Computed values

Q: What does r2SCAN+rVV10 give for SnCl$_4$ adsorbate on a bare m-ZrO$_2$($\bar{1}$11) slab (molecularly adsorbed at 0.75 per nm²)?
A: The deformation energy of the substrate is 1.31 eV, the E$_{def}$(adsorbate) is 1.83 eV, the ΔE$_{int}$ of the deformed adsorbate and slab is -5.90 eV, the E$_c$^nl contribution to E$_{ads}$ is -0.60 eV, the ΔZPE_ads is 0.03 eV and the maximum adsorbate vibrational wavenumber (harmonic approximation) is 386 cm^-1.